Calculations on Mn2CrGeS6 in R3 with DFT (PBEsol) yield an elastic constant C13 of 77.79 GPa, an elastic constant C33 of 156.4 GPa, an elastic constant C44 of 76.81 GPa, a largest spin moment on one atom of 2.403 μB, a Poisson's ratio (Hill average) of 0.259 and a longitudinal speed of sound in a polycrystal of 6.518 km/s.

With r2SCAN meta-GGA, we obtain for CaCu2Al in R-3m an elastic constant C13 of 18.08 GPa, an elastic constant C33 of 88.83 GPa, an elastic constant C44 of 16.89 GPa, a Poisson's ratio (Hill average) of 0.265, a longitudinal speed of sound in a polycrystal of 5.080 km/s and a transverse speed of sound in a polycrystal of 2.873 km/s.

Calculations on CdGa2 in I4/mmm (using the InGa2 cell parameters) with HSE06 hybrid DFT (remark: doubtful: it relaxed to a cell whose proportions differ from the given one's by over 8%) yield an elastic constant C13 of 36.52 GPa, an elastic constant C33 of 60.22 GPa, an elastic constant C44 of 3.94 GPa, a Poisson's ratio (Hill average) of 0.423, a longitudinal speed of sound in a polycrystal of 2.551 km/s and a transverse speed of sound in a polycrystal of 0.930 km/s.

Calculations on LaBr3 in R-3 (on the lattice of YBr3) with DFT-LDA yield an elastic constant C13 of 4.36 GPa, an elastic constant C33 of 16.54 GPa, an elastic constant C44 of 4.50 GPa and a Poisson's ratio (Hill average) of 0.376.

With HSE06 hybrid DFT, we obtain for WC2 in R-3m an elastic constant C13 of 271.1 GPa, an elastic constant C33 of 659.4 GPa, an elastic constant C44 of 97.39 GPa, a Poisson's ratio (Hill average) of 0.311, a longitudinal speed of sound in a polycrystal of 6.926 km/s and a transverse speed of sound in a polycrystal of 3.630 km/s.

Calculations on CaCr2In4 in I4/mmm with r2SCAN meta-GGA (remark: not the ground state) yield an elastic constant C13 of 23.32 GPa, an elastic constant C33 of 102.2 GPa, an elastic constant C44 of 17.21 GPa, a largest spin moment on one atom of 3.994 μB, a Poisson's ratio (Hill average) of 0.292 and a longitudinal speed of sound in a polycrystal of 3.694 km/s.

Calculations on LaCoSiP in P4/nmm with HSE06 hybrid DFT yield an elastic constant C13 of 56.64 GPa, an elastic constant C33 of 166.6 GPa, an elastic constant C44 of 35.34 GPa, a largest spin moment on one atom of 0.897 μB, a Poisson's ratio (Hill average) of 0.266 and a longitudinal speed of sound in a polycrystal of 5.438 km/s.

With rev-vdW-DF2, we obtain for SbSeI in P63mc an elastic constant C13 of 11.18 GPa, an elastic constant C33 of 28.03 GPa, an elastic constant C44 of 9.12 GPa and a Poisson's ratio (Hill average) of 0.274.

Calculations on Nb2CoZn in P4/mmm with HSE06 hybrid DFT yield an elastic constant C13 of 119.5 GPa, an elastic constant C33 of 222.1 GPa, an elastic constant C44 of 110.5 GPa, a Poisson's ratio (Hill average) of 0.351, a longitudinal speed of sound in a polycrystal of 5.324 km/s and a transverse speed of sound in a polycrystal of 2.549 km/s.

Calculations on Al4As3Sb in P-4m2 with DFT (PBEsol) yield an elastic constant C13 of 50.57 GPa, an elastic constant C33 of 98.50 GPa, an elastic constant C44 of 45.94 GPa, a Poisson's ratio (Hill average) of 0.272, a Vickers hardness (empirical estimate) of 5.432 GPa and a longitudinal speed of sound in a polycrystal of 5.452 km/s.

Calculations on FrLiHgSe2 in I-4m2 with DFT (PBEsol) yield an elastic constant C13 of 16.11 GPa, an elastic constant C33 of 35.23 GPa, an elastic constant C44 of 14.54 GPa, a median energy of the optical transitions of 4.529 eV, a Poisson's ratio (Hill average) of 0.252 and a longitudinal speed of sound in a polycrystal of 2.555 km/s.

With DFT (PBEsol), we obtain for MgGe2 in R-3m an elastic constant C13 of 36.62 GPa, an elastic constant C33 of 87.67 GPa, an elastic constant C44 of 23.55 GPa, a Poisson's ratio (Hill average) of 0.282, a longitudinal speed of sound in a polycrystal of 4.550 km/s and a transverse speed of sound in a polycrystal of 2.507 km/s.

Calculations on UNiSn2 in P4/nmm with DFT (PBEsol) (remark: not the ground state) yield an elastic constant C13 of 55.32 GPa, an elastic constant C33 of 132.0 GPa, an elastic constant C44 of 36.49 GPa, a largest spin moment on one atom of 1.456 μB, a Poisson's ratio (Hill average) of 0.298 and a longitudinal speed of sound in a polycrystal of 3.741 km/s.

With DFT (PBEsol), we obtain for RbBrI6 in R-3m an elastic constant C13 of 11.06 GPa, an elastic constant C33 of 19.61 GPa, an elastic constant C44 of 10.17 GPa, a Poisson's ratio (Hill average) of 0.301, a longitudinal speed of sound in a polycrystal of 1.881 km/s and a transverse speed of sound in a polycrystal of 1.004 km/s.

With r2SCAN meta-GGA, we obtain for CaCu2Ga in R-3m (using the CaCu2Al cell parameters) an elastic constant C13 of 14.47 GPa, an elastic constant C33 of 86.10 GPa, an elastic constant C44 of 14.35 GPa, a Poisson's ratio (Hill average) of 0.273, a longitudinal speed of sound in a polycrystal of 4.447 km/s and a transverse speed of sound in a polycrystal of 2.487 km/s.

With r2SCAN meta-GGA, we obtain for CdLi2SiTe4 in I-42m an elastic constant C13 of 21.80 GPa, an elastic constant C33 of 36.64 GPa, an elastic constant C44 of 13.17 GPa, a Poisson's ratio (Hill average) of 0.315, a longitudinal speed of sound in a polycrystal of 3.198 km/s and a transverse speed of sound in a polycrystal of 1.662 km/s.

With DFT (PBEsol), we obtain for ScIn3C3 in P63/mmc an elastic constant C13 of 59.47 GPa, an elastic constant C33 of 181.0 GPa, an elastic constant C44 of 72.04 GPa, a Poisson's ratio (Hill average) of 0.254, a longitudinal speed of sound in a polycrystal of 5.793 km/s and a transverse speed of sound in a polycrystal of 3.329 km/s.

Calculations on Al2PAs in R3m with DFT (PBEsol) (remark: doubtful: it relaxed to a cell whose proportions differ from the given one's by over 8%) yield an elastic constant C13 of 42.22 GPa, an elastic constant C33 of 153.3 GPa, an elastic constant C44 of 37.39 GPa, a Poisson's ratio (Hill average) of 0.273, a Vickers hardness (empirical estimate) of 6.413 GPa and a longitudinal speed of sound in a polycrystal of 6.658 km/s.

Calculations on NaRhS2 in P-3m1 with DFT (PBEsol) yield an elastic constant C13 of 41.43 GPa, an elastic constant C33 of 96.57 GPa, an elastic constant C44 of 28.19 GPa, a Poisson's ratio (Hill average) of 0.283, a longitudinal speed of sound in a polycrystal of 5.232 km/s and a transverse speed of sound in a polycrystal of 2.876 km/s.

With r2SCAN+D3(BJ), we obtain for InGaSe2 in P3m1 an elastic constant C13 of 10.91 GPa, an elastic constant C33 of 31.89 GPa, an elastic constant C44 of 9.08 GPa and a Poisson's ratio (Hill average) of 0.256.

With r2SCAN meta-GGA, we obtain for Na3Sr3Sb2Bi in P-62m an elastic constant C13 of 17.45 GPa, an elastic constant C33 of 67.99 GPa, an elastic constant C44 of 26.00 GPa, a Poisson's ratio (Hill average) of 0.197, a longitudinal speed of sound in a polycrystal of 3.732 km/s and a transverse speed of sound in a polycrystal of 2.292 km/s.

With N12, we obtain for SrPtTeO6 in P312 an elastic constant C13 of 60.82 GPa, an elastic constant C33 of 112.4 GPa, an elastic constant C44 of 44.53 GPa, a Poisson's ratio (Hill average) of 0.297, a longitudinal speed of sound in a polycrystal of 5.074 km/s and a transverse speed of sound in a polycrystal of 2.728 km/s.

Calculations on LaKSeTe in R3m with r2SCAN meta-GGA yield an elastic constant C13 of 18.06 GPa, an elastic constant C33 of 42.83 GPa, an elastic constant C44 of 18.84 GPa, a Poisson's ratio (Hill average) of 0.245, a longitudinal speed of sound in a polycrystal of 3.506 km/s and a transverse speed of sound in a polycrystal of 2.036 km/s.

With DFT-LDA, we obtain for HfTa2Fe3 in P4/mmm an elastic constant C13 of 176.5 GPa, an elastic constant C33 of 339.8 GPa, an elastic constant C44 of 65.07 GPa, a largest spin moment on one atom of 0.803 μB, a magnetocrystalline anisotropy (positive for an easy axis) of 0.033 meV/atom and a magnetocrystalline anisotropy per volume (positive for an easy axis) of 0.387 MJ/m³.

With DFT (PBEsol), we obtain for NiAs-type AuSn an elastic constant C13 of 65.74 GPa, an elastic constant C33 of 169.2 GPa, an elastic constant C44 of 27.88 GPa, a Poisson's ratio (Hill average) of 0.381, a longitudinal speed of sound in a polycrystal of 3.236 km/s and a transverse speed of sound in a polycrystal of 1.419 km/s. When it is measured, the Poisson's ratio is 0.3 (δ, bulk specimen, resonance).

Calculations on LaNbP2 in R-3m with DFT (PBEsol) yield an elastic constant C13 of 95.27 GPa, an elastic constant C33 of 199.2 GPa, an elastic constant C44 of 107.1 GPa, a Poisson's ratio (Hill average) of 0.269, a longitudinal speed of sound in a polycrystal of 5.894 km/s and a transverse speed of sound in a polycrystal of 3.313 km/s.

Calculations on NaLiZnSe2 in P3m1 with DFT (PBEsol) yield an elastic constant C13 of 17.36 GPa, an elastic constant C33 of 54.10 GPa, an elastic constant C44 of 17.19 GPa, a Poisson's ratio (Hill average) of 0.262, a longitudinal speed of sound in a polycrystal of 3.947 km/s and a transverse speed of sound in a polycrystal of 2.243 km/s.

With r2SCAN meta-GGA, we obtain for ScInPbBr6 in P312 an elastic constant C13 of 11.11 GPa, an elastic constant C33 of 14.46 GPa, an elastic constant C44 of 6.07 GPa, a Poisson's ratio (Hill average) of 0.369, a longitudinal speed of sound in a polycrystal of 2.254 km/s and a transverse speed of sound in a polycrystal of 1.027 km/s.

Calculations on MgNa2SnSe4 in I-4 with r2SCAN meta-GGA yield an elastic constant C13 of 24.02 GPa, an elastic constant C33 of 20.02 GPa, an elastic constant C44 of 14.15 GPa, a Poisson's ratio (Hill average) of 0.360, a longitudinal speed of sound in a polycrystal of 3.061 km/s and a transverse speed of sound in a polycrystal of 1.432 km/s.

Calculations on LiZnBN2 in I-4m2 with AM05+U yield an elastic constant C13 of 77.97 GPa, an elastic constant C33 of 234.7 GPa, an elastic constant C44 of 13.03 GPa, a Poisson's ratio (Hill average) of 0.361, a longitudinal speed of sound in a polycrystal of 6.541 km/s and a transverse speed of sound in a polycrystal of 3.054 km/s.

With r2SCAN meta-GGA, we obtain for PuIr3B2 in P6/mmm an elastic constant C13 of 161.9 GPa, an elastic constant C33 of 503.2 GPa, an elastic constant C44 of 149.8 GPa, a largest spin moment on one atom of 4.937 μB, a Poisson's ratio (Hill average) of 0.263 and a longitudinal speed of sound in a polycrystal of 5.139 km/s.

Calculations on PbLiSeF in P4/nmm with DFT (PBEsol) yield an elastic constant C13 of 39.13 GPa, an elastic constant C33 of 65.33 GPa, an elastic constant C44 of 26.15 GPa, a Poisson's ratio (Hill average) of 0.300, a longitudinal speed of sound in a polycrystal of 3.525 km/s and a transverse speed of sound in a polycrystal of 1.885 km/s.